Computed values

compound; space group; system; functional; remark; result
α-quartz SiO2; No. 154; defect pair of H at an interstitial site and interstitial O, charge 0, spin 1/2, about C1 symmetry, nucleus: H with 1 O at 0.98 Å, part of the defect, 0.98 Å from the atom with the most spin; HSE06; -; "principal ¹H hyperfine value (smallest in size) 20.6 MHz; principal ¹H hyperfine value (middle in size) -67.6 MHz; principal ¹H hyperfine value (largest in size) -105 MHz"
underdense amorphous InGaZnO4 of density 4.75 g/cm³; -; "Ga atom (neighbours O at 1.84, 1.86, 1.91 and 1.94 Å; nearest metal Ga at 2.81 Å; 3.99 Å from the defect) at an O vacancy (charge +1; the missing O was bonded to 1 Ga and 2 Zn; nearest metals Ga at 1.8 Å, Zn at 2.6 Å, Zn at 2.8 Å, In at 3.0 Å and Ga at 3.7 Å)"; r2SCAN; "a learned potential made the glass; this form is never the stable one in HSE06"; "net s spin on the atom (in its PAW sphere) 0.002 electrons; net p spin on the atom (in its PAW sphere) -0.001 electrons; net d spin on the atom (in its PAW sphere) 0.002 electrons"